First-principles data

crystal; symmetry; theory; remark; energy of mixing ΔE_mix (reference states: Cu2TeS and Cu2SeS, both in space group Cmc21) [meV per atom]
Cu4TeSeS2; P1; HSE12s; doubtful: it includes the strain energy of another functional's geometry; 3.513
Cu8Te3SeS4; P1, no. 1; WC; doubtful: it includes the strain energy of another functional's geometry; 1.259